| compound | space group | system | method | remark | result |
|---|---|---|---|---|---|
| gaseous OsCl4⁺ | - | doublet, cation of: osmium tetrachloride | PBE0-D3(BJ)//ωB97X-D3(BJ) | - | electronic energy of the quartet relative to the doublet 0.18 eV |
| In-Sb bond breaking by HBr(aq) in InSb modeled as an InCl2(H2O)-SbH2 cluster | - | reactants plus 3 explicit H2O, preformed etchant complex conc. 1 M, incoming group attaches to the metal first | r²SCAN-D4/SMD//B3LYP-D4 | this method missed its lab check; includes the metal's uptake of water; the metal may hold too few waters | Gibbs free energy of the product complex relative to the separated reactants at 25 °C 12.2 kJ mol⁻¹ |
| atomic Mo adsorbed on Mo(321) precovered with 16.2 Si per nm² | - | 1.11 nm² cell | rev-vdW-DF2 | the surface itself rearranges; the layer rearranges into a higher form than its reference, and a lower one may exist | shortest interfacial Mo–Si bond, adsorbate Mo to surface Si 2.33 angstrom; shortest Mo(adsorbate)–Mo(surface) bond length 3.23 angstrom |
| SiI4 adsorbed on the clean Ru(0001) surface | - | coverage 0.99 per nm², reacted: split into Si (on Ru) and 4 × I (on Ru), 4 I-Si bonds opened | vdW-DF2 | - | closest bonding distance of adsorbate Si to surface Ru 2.35 angstrom |
| Ga + Bi system (two neutral atoms in free space) | - | lowest electronic state found, classical scattering, repulsive part of the potential, vs. center-of-mass energy | scalar-relativistic MP2 | not checked against measurements | elastic momentum-transfer cross section Q_m at 100 eV 4.83 Å²; elastic momentum-transfer cross section Q_m at 300 eV 3.17 Å² |
| amorphous In-Ga-Zn-O (In:Ga:Zn = 1:2:1) | - | O atom (bonded to 2 In and 1 Zn at 1.93 to 2.22 Å), quenched structure 4, no defects | HSE06 on r²SCAN geometries | such values missed their lab check; a learned potential made the glass | ¹⁷O quadrupole coupling C_Q (eQV_zz/h) 2.95 MHz |
| acetic acid adsorbed on bare monoclinic HfO2(001) | - | molecular adsorption, coverage 0.95 nm⁻² | RPA+rSE@PBEsol//r²SCAN+rVV10 | not checked against measurements; the surface is metastable, as it has a lower form; at best metastable, as a reacted form is lower in r2SCAN+rVV10; a bond of the surface opens | E_ad (negative values indicate attraction to the surface) -2.80 eV |
| RuAl(110) surface carrying 23.9 adsorbed oxygen atoms per nm², with no adsorbates beforehand | - | cell area 1.00 nm² | r²SCAN+rVV10 | a rebuilt layer, which a real surface needn't reach; from a provisional projection; r2SCAN+rVV10's magnetism here may be an artefact | bond-averaged O-Al ICOHP for added O atoms with Al coordination number 3 -5.39 eV; ICOBI-derived mean bond order of O–Al bonds formed by added O having 3 Al in the first coordination shell 0.51 |
| gas-phase reaction Mn(MeCp)(CO)3 + H2O → Mn(OH)(CO)3 + MeCpH | - | - | PBE0-D3(BJ) | - | modulus of the imaginary harmonic frequency of the transition structure 772 1/cm; length of the O-H bond being cleaved at the first-order saddle point 1.378 angstrom; length of the Mn-C bond being cleaved at the first-order saddle point 3.229 angstrom; r‡(C···H), forming 1.250 angstrom; r‡(Mn···O), forming 1.926 angstrom |
| adsorbed cyclo[CH2CH2CH2CHCH] on the Si-terminated Mo3Si(110) surface | - | - | detailed balance with unit sticking on rev-vdW-DF2 | this method missed its lab check on binding energies | log10 of the rate constant for desorption in s⁻¹ at 200 °C 9.3; log10 of the rate constant for desorption in s⁻¹ at 300 °C 10.8; log10 of the rate constant for desorption in s⁻¹ at 400 °C 11.8 |
| rutile titania | - | Ti vacancy, charge 0, spin 1, about C1 symmetry, nucleus: Ti with 6 O at 1.75 to 2.41 Å, 3.12 Å from the atom with the most spin | HSE06 hybrid DFT | the state is in doubt | d-orbital spin population in the atom's PAW sphere 0.001 electrons |
| chlorine-terminated germanium (100) in the 2×1 reconstruction (one Cl at each end of every dimer) | - | recoil ejection of Cl from the surface, chlorine at the very top of the slab, attached through 1 Cl–Ge bond, recoiling perpendicularly outward, 0 K, 1.28 nm² cell | r²SCAN molecular dynamics | this method missed its lab check on differences between elements' cohesive energies | threshold recoil energy E_th 3.98 eV; ratio of threshold recoil energy to frozen-atom removal energy 1.13 |
| gas-phase dissociative electron attachment e⁻ + SiH(NMe2)3 → SiH(NMe2)2 + NMe2⁻ | - | - | B2GP-PLYP-D3(BJ)//ωB97X-D3(BJ) | not checked against measurements | thermochemical threshold at 0 K 3.65 eV |
| In-As bond oxidation in an aqueous medium with H2O2 as the oxidizing agent (InAs represented by an In(OH)2(H2O)-AsH2 cluster) | - | multistep oxidation in 1 M etchant with 3 extra explicit solvent waters | r²SCAN-D4/SMD//B3LYP-D4 | this method missed its lab check; the change with temperature is unreliable; B3LYP-D4 and ωB97M-V disagree, so the saddle may be misplaced; the metal has fewer neighbors than in many solids, so may react far more easily than its film; the metal may hold too few waters; ωB97M-V's barriers on metals are below measured ones | lg(k/s⁻¹) per bond from Eyring theory at 80 °C and c(etchant) = 1 mol/L 2.0 |
| α-stannous oxide | No. 129 | interstitial H adjacent to interstitial H, charge 0, atom: O with 4 Sn at 2.19 to 2.25 Å, 2.3 Å from the defect | PBEsol ΔSCF on r²SCAN geometries | such values missed their lab check | O 1s core-electron binding energy shift (ΔCEBE) relative to the pristine lattice -0.08 eV |
| clean Ru(0001) vs. amorphous HfO2 with 6.7 OH/nm² | - | initial uptake of dichlorobis(cyclopentadienyl)hafnium after the inhibitor (dimethylamino)trimethylsilane (100 Pa; a full layer wherever it stays), gas-phase precursor at a pressure of 10 Pa | transition-state theory on optB88-vdW//r²SCAN+rVV10 (no better than guessing on published processes) | r2SCAN+rVV10 missed its lab check on sticking probabilities; first steps on ideal surfaces, not a film's selectivity; one patch of a glass that a learned potential made; this approach missed its lab check on selectivity; uptake on HfO2 is rough; uptake on Ru(0001) may be too high | log10 of the uptake selectivity for Ru(0001) over HfO2 (ratio of rates) at 150 °C 17.1; log10 of the uptake selectivity for Ru(0001) over HfO2 (ratio of rates) at 250 °C 13.2 |
| TiO2:Lu (rutile, 2 Lu_Ti + 1 V_O in 16 f.u.) | - | most favorable arrangement found, P1 symmetry, no external stress | HSE06 on r²SCAN+rVV10 geometries | not checked against measurements; the rutile cell can't hold a distortion that may lower it; 4f levels left out | calculated bandgap 3.69 eV |
| SiH4 adsorbed on the clean C54 TiSi2(001) surface | - | molecular adsorption, coverage 0.64 nm⁻² | r²SCAN+rVV10 | the thin slab distorts; the surface is metastable, as it has a lower form | surface distortion energy 0.35 eV; adsorbate preparation energy 2.16 eV; interaction energy between the deformed adsorbate and the deformed surface -3.53 eV; adsorption energy contribution from nonlocal vdW correlation -0.22 eV; ΔE_ZPE on adsorption -0.01 eV; highest harmonic ν̃ of the adsorbate 2120 1/cm |
| the reaction BHCl* → BCl* + H* on Ir(111) | - | - | harmonic transition-state theory on r²SCAN+rVV10//rev-vdW-DF2 | the same calculation in rev-vdW-DF2 missed its lab check on barriers; the saddle is mainly another motion than the bond's breaking | base-10 logarithm of the forward reaction rate constant in s⁻¹ at 200 °C 12.0; base-10 logarithm of the forward reaction rate constant in s⁻¹ at 300 °C 12.2; base-10 logarithm of the forward reaction rate constant in s⁻¹ at 400 °C 12.3; log10(k_rev/s⁻¹) at 300 °C, per site at unit coverages 1.9 |
| H_i in low-density a-InGaZnO4 (ρ = 5.53 g/cm³) | - | Δμ = 0 relative to ½H2, E_F = CBM, sample 4 with 168 atoms | HSE06 hybrid DFT | a learned potential made the glass; not checked against measurements; corrected for the glass's own relaxation | E_f at the most stable site (q = +1) -0.99 eV |
| amorphous In-Ga-Zn-O (In:Ga:Zn = 1:1:2) | - | Zn atom (bonded to 4 O; to 5 O without the defect; 3.49 Å from the defect) at interstitial H (charge +1; as a hydroxyl; nearest metals Zn at 2.2 Å, Zn at 2.5 Å, Zn at 2.5 Å, In at 2.7 Å and Zn at 3.1 Å) | HSE06 on r²SCAN geometries | such values missed their lab check; a learned potential made the glass | ⁶⁷Zn quadrupolar coupling constant C_Q -25.1 MHz |
| monoclinic P21/c ZrO2 with 6.25% Sn substitution on the cation sublattice and 1.56% uncompensated vacancies on the O sublattice | - | zero external stress, random alloy modelled by one Zr30Sn2O63 SQS | r²SCAN+rVV10 | not checked against measurements | average clamped static dielectric constant 20.4; mean high-frequency relative permittivity 5.00; lowest principal low-frequency permittivity at constant strain, electronic plus ionic 16.7; second-largest principal static permittivity at constant strain 21.3; largest principal static dielectric constant at fixed strain 23.2 |
| Rh(CH2CHCH2)3* + O* → Rh(CH2CHCH2)2* + CH2CHCH2O* on Rh(111) predosed to 10.2 O per nm² | - | A = 1.57 nm² | harmonic transition-state theory on rev-vdW-DF2 | this method missed its lab check on clean surfaces' barriers; only an estimate, as no saddle converged; may be too fast, as any rise to the separated fragments isn't counted | log10 k_fwd (s⁻¹ per site, unit coverages) at 200 °C 2.0; log10 k_fwd (s⁻¹ per site, unit coverages) at 300 °C 4.0; log10 k_fwd (s⁻¹ per site, unit coverages) at 400 °C 5.4 |
| CoCp2 adsorbed on fluorinated wurtzite ZnO(10-10), with 11.9 F per nm² | - | molecular adsorption, coverage 0.75 nm⁻² | RPBE-D3//r²SCAN+rVV10 | not checked against measurements; a self-trapped state could be lower; the gap nearly closes, so it's sensitive to the cell and method; the surface is metastable, as it has a lower form | E_ad (negative values indicate attraction to the surface) -2.13 eV |
| bare CoSi2(111), ending in a Si-Co-Si trilayer | - | surface Si atom (bonded to 3 Co and Si, and to N of the adsorbate; 0.1 Å above the adsorbate-free surface's top heavy atom) beside intact adsorbed HfCp(NMe2)3, coverage 0.91 per nm² | r²SCAN on r²SCAN+rVV10 geometries | - | Bader effective charge of silicon in the ground state 0.93 e; Bader charge of Si with the core hole (hole charge included) 0.06 e |
| SiO2(101) surface (α-cristobalite) bearing 4.9 OH/nm² as single silanols | - | reaction O-MoCl4* + Si2H6 → O-MoHCl3* + SiH2(SiH3)Cl (ligand swap with a co-reactant; following O-H* + MoCl5 → O-MoCl4* + HCl; the grafted Mo is bonded to one O of the surface), surface supercell of 1.63 nm² | HSE06-D3(BJ)//r²SCAN+rVV10 with a ωB97M-V cluster correction | not checked against measurements | activation energy from the adsorbed state 0.72 eV; apparent activation energy (TS relative to the separated reactants) 0.32 eV; reverse reaction barrier relative to the adsorbed product state 1.12 eV; overall energy barrier including desorption (largest rise from any state to a later one) 0.72 eV |
| amorphous In-Ga-Zn-O (In:Ga:Zn = 3:1:1) | - | In atom (neighbours O at 2.05, 2.11, 2.21 and 2.27 Å; nearest metal Zn at 2.79 Å; 2.06 Å from the defect) with the most spin in its sphere at an O vacancy (charge +1; the missing O was bonded to 2 In and 2 Zn; nearest metals Zn at 1.7 Å, In at 2.1 Å, Zn at 2.3 Å, In at 2.4 Å and In at 3.8 Å) | HSE06 on r²SCAN geometries | not checked against measurements; a learned potential made the glass; it may ionize in a larger cell; this method's Ga and In couplings were 30 to 70% too small in two measured radicals; the isotropic part lacks core polarization; this form is never the stable one in HSE06 | ¹¹⁵In isotropic hyperfine coupling constant 2724 MHz; ¹¹⁵In A-tensor principal value (smallest by absolute value) 2655 MHz; principal ¹¹⁵In hyperfine coupling constant of intermediate magnitude 2659 MHz; largest-magnitude principal value of the ¹¹⁵In hyperfine tensor 2857 MHz |
| cubic GaAl3P4 | No. 215 | Bi-for-P substitution, ordered alloy | r²SCAN with HSE06 band edges | spin-orbit coupling matters here, and is left out | charge-state transition level (+/0) referenced to the VBM 0.31 eV; charge-state transition level (+/0) under the CBM 1.99 eV |
| gaseous Co(CO)4 | - | partial pressure 10 Pa in 100 Pa of N2 | r²SCAN-D4//PBE0-D3(BJ) | not checked against measurements | log10 of the equilibrium monomer fraction at 100 °C, per formula unit -1.1; log10 of the equilibrium monomer fraction at 200 °C, per formula unit 0.0; log10 of the equilibrium monomer fraction at 300 °C, per formula unit 0.0; log10 of the equilibrium monomer fraction at 400 °C, per formula unit 0.0 |
| clean NiSi(010) (Pnma setting, b the shortest axis) | - | Cl atom (bonded to W, and to Si of the surface; one of 2 alike) of intact adsorbed WOCl4, surface coverage 0.89 nm⁻² | PBEsol ΔSCF on r²SCAN+rVV10 geometries | not checked against measurements; the thin slab distorts; the surface is metastable, as it has a lower form; at best metastable, as a reacted form is lower | Cl 2p3/2 BE shift (after adding the work function of the surface without adsorbates, reference: Cl attached to W in WOCl4 vapor) -2.10 eV |
| dissociation of adsorbed CH3CH2CHC into adsorbed CH3CHCHC and adsorbed H on the Ru/Si-terminated (110) surface of CsCl-type RuSi | - | - | optB88-vdW//rev-vdW-DF2 | the same calculation in rev-vdW-DF2 missed its lab check | barrier height from the adsorbed reactant to the transition state 1.40 eV |
| P21/c ZrO2 with 6.25% of the cations replaced by Ga, charge-balanced by O vacancies at 1.56% site concentration | - | in-plane lattice fixed to the polar phase's (001) plane at -1% biaxial strain, most stable orientation of this phase, one Zr30Ga2O63 special quasirandom structure | DFT (PBEsol) | not checked against measurements | shortest cell edge in the pseudocubic setting 4.991 angstrom; length of the middle pseudocubic axis 5.195 angstrom; max(a_pc, b_pc, c_pc) 5.326 angstrom |